Computed values

## O$_{ads}$ on Rh/Os(0001) capped with one monolayer of Ti
PET-MAD (a learned potential) results
E$_{ads}$(O) at 1/4 ML: -6.44 eV
differential O adsorption energy from 1/4 to 1/2 ML: -6.46 eV
adsorption energy of oxygen on increasing the coverage from 1/2 to 1 ML: -5.78 eV
perpendicular O vibrational frequency at 1/4 ML: 520 cm⁻¹

## O adsorbed on a Pt/Au/Pt(111) sandwich structure strained by +3%
BEEF-vdW (Quantum ESPRESSO, free layers: 2, k points: 12, layers: 4) results
E$_{ads}$(O) at 1/4 ML: -1.23 eV
differential O adsorption energy from 1/4 to 1/2 ML: -0.683 eV
adsorption energy of oxygen on increasing the coverage from 1/2 to 1 ML: 0.523 eV
work function change at 1/4 ML: 0.00 eV
perpendicular O vibrational frequency at 1/4 ML: 398 cm⁻¹

## Σ5(210) iridium grain boundary with phosphorus occupying interstitial position 1
PET-MAD (a learned potential, grain ang: 18, relaxed ang: 12) results
ΔE$_{seg}$ per defect: -1.59 eV
grain boundary excess energy: -0.113 J m-2
excess volume: 0.825 Å

## S-on-Si substitution with 3 Ti, 2 Ge and 1 Si neighbours at the a-Ti$_{0.50}$(Si,Ge)0.50-on-Si$_{0.5}$Ge$_{0.5}$ contact (layer 1, site 1, sample 2)
r²SCAN (our DFT code, unrelaxed) results
energy of segregation from the bulk: -1.71 eV
n-SBH change: -0.0586 eV

## a Σ3(112) grain boundary in W with C in hole 1
PET-MAD (a learned potential) results
ΔE$_{seg}$ per defect: -1.97 eV
excess volume: 0.462 Å

## COF$_{2}$-loss channel of H$_{2}$(H$_{3}$SiO)Si–OCF$_{3}$
ωB97M-V (PySCF, def2-TZVPD) results
energy barrier: 1.378 eV
reaction energy: -0.025 eV

## Si hopping along Si⁰-Si²⁺-O at a Si(001)/SiO2 interface, model A (entry 7: Si-Si 2.40 Å, Si-O-Si 136°) at -4.0% strain
PET-MAD (a learned potential) results
formation energy E$_{f}$ relative to the atom in bulk crystalline Si: 3.72 eV
migration barrier: 0.481 eV

## Σ5(310) GB in Mo with S substituted at the compressed site
PET-MAD (a learned potential) results
ΔE$_{seg}$ per defect: -2.56 eV
grain boundary excess energy: -0.965 J m-2
excess volume: 0.746 Å

## Ru (20$\bar{2}$3) GB + C interstitial (site #1)
PET-MAD (a learned potential) results
ΔE$_{seg}$ per defect: -1.27 eV
excess volume: 0.355 Å

## CF$_{2}$-loss channel of F(HO)(H$_{3}$C)Si–CF$_{3}$
MP2 (PySCF, basis: jun-cc-pV(Q+d)Z) results
energy barrier: 1.334 eV
reaction energy: 0.554 eV

## atomic oxygen on an Os monolayer on W/Os(0001)
PET-MAD (a learned potential) results
E$_{ads}$(O) at 1/4 ML: -3.46 eV
differential O adsorption energy from 1/4 to 1/2 ML: -3.26 eV
adsorption energy of oxygen on increasing the coverage from 1/2 to 1 ML: -2.40 eV
perpendicular O vibrational frequency at 1/4 ML: 531 cm⁻¹

## B diffusion (q = +1) via O-Si⁴⁺-O around site 24 in thick, rough SiO$_{2}$/Si(001) interface model C (Si-O-Si bond angles of 136° and 125°)
HSE06 (VASP, on relaxed structures) results
total-energy change for the migration step: -0.240 eV
migration barrier: 2.35 eV

## Cu Σ9(221) grain boundary with O at interstitial site 1 (3× supercell)
LDA (SIESTA, on a learned potential's structure, basis: double-ζ polarised, mesh ang: 30, transmission mesh ang: 130) results
area-specific resistance: 0.4167 fΩ m²

## In-on-Si substitution with 1 Ti, 3 Ge and 1 Si neighbours at the a-Ti$_{0.33}$(Si,Ge)0.67-on-Si$_{0.5}$Ge$_{0.5}$ contact (layer 1, site 2, sample 3)
r²SCAN (VASP, relaxed, spin orbit: False) results
energy of segregation from the bulk: -1.12 eV
n-SBH change: 0.370 eV
dopant-induced volume change ΔV: 10.2 Å^3

## substitutional antimony impurity at the a-Ti$_{0.33}$(Si,Ge)0.67-on-Si$_{0.5}$Ge$_{0.5}$ contact (sample 4, atomic plane 4, Si site 1, first shell of 1 Ge and 3 Si)
r²SCAN (VASP, relaxed) results
energy of segregation from the bulk: -0.302 eV
n-SBH change: -0.571 eV
dopant-induced volume change ΔV: 8.32 Å^3

## Ga_Si at the a-Ti$_{0.50}$Si$_{0.50}$/Si contact (plane 5, site 1, 4 Si neighbours, sample 7)
r²SCAN results
dopant-induced volume change ΔV: 0.769 Å^3
residual ΔE after dopant removal: 0.00034 eV
absolute residual volume change after dopant removal: 0.070 Å^3